At the DFT (r2SCAN) level, ScAu2Zn in Fm-3m shows an E_form of -0.7 eV atom⁻¹.

At the DFT-LDA level, Si3Ge7 in I-4m2 (remark: doubtful: it includes the strain energy of another functional's geometry) shows an E_form of 0.0 eV atom⁻¹.

According to DFT-LDA, Ir7Ge2Si2 in P3m1 (remark: doubtful: it includes the strain energy of another functional's geometry) has an E_form of -0.1 eV atom⁻¹.

At the DFT-LDA level, Ag4Ni5 in I4/mmm (remark: doubtful: it includes the strain energy of another functional's geometry) shows an E_form of 0.1 eV atom⁻¹.

According to DFT (PBEsol), Ba4Au2O in P21/m has an E_form of -1.1 eV atom⁻¹.

According to DFT (r2SCAN), Be3HgS4 in P-43m has an E_form of -0.9 eV atom⁻¹.

According to DFT (PBEsol), ZrRhPdAg in Pmmm has an E_form of -0.6 eV atom⁻¹.

According to r2SCAN+SOC, 84R-SiC in R3m has an E_form of -0.4 eV atom⁻¹. Measurements on SiC (phase not stated) find a formation enthalpy of -65.3 kJ/mol, or -0.338 eV/atom (298 K).

According to DFT-LDA, CaCu2As2 in P4/nmm has an E_form of -0.5 eV atom⁻¹.

At the DFT-LDA level, CoRu2Cu in P4/mmm (remark: doubtful: it includes the strain energy of another functional's geometry) shows an E_form of 0.3 eV atom⁻¹.

At the mBEEF level, La2NiCuGe4 in Amm2 (remark: doubtful: it includes the strain energy of another functional's geometry) shows an E_form of -0.8 eV atom⁻¹.

At the DFT (r2SCAN) level, Mo3RuIrPt in Amm2 shows an E_form of -0.1 eV atom⁻¹.

At the DFT (PBEsol) level, Mn3Fe3PtNi in P4mm shows an E_form of 0.0 eV atom⁻¹.

According to DFT (PBEsol), CsIrF6 in R-3m has an E_form of -1.9 eV atom⁻¹.

At the DFT (r2SCAN) level, La5AgS8 in I-4 shows an E_form of -2.3 eV atom⁻¹.

According to PET-OMat-S (machine-learned potential), ordered K2CuP0.5Sb0.5 in Amm2 has an E_form of -0.3 eV atom⁻¹.

At the DFT-LDA level, RbKNaSb in P63mc shows an E_form of -0.5 eV atom⁻¹.

According to GAM, CoNiV2Sb4 in P-31m (remark: doubtful: it includes the strain energy of another functional's geometry) has an E_form of 0.2 eV atom⁻¹.

At the MS-B86bl level, Sc4Te3Se in Fm-3m (remark: doubtful: it includes the strain energy of another functional's geometry) shows an E_form of -1.2 eV atom⁻¹.

According to hybrid DFT (HSE06), IrNi4Ag in P3m1 has an E_form of 0.0 eV atom⁻¹.

According to SevenNet-l3i5 (machine-learned potential), CdCu in P4/mmm has an E_form of 0.1 eV atom⁻¹.

At the PET-OMat-S (machine-learned potential) level, Hg2Pt2Ga in P4/mbm shows an E_form of -0.1 eV atom⁻¹.

According to LDA+SOC, KLaCl4 in P4/mmm has an E_form of -2.5 eV atom⁻¹.

According to DFT-LDA, ordered MgPbP1.5As0.5 in C2 has an E_form of -0.1 eV atom⁻¹.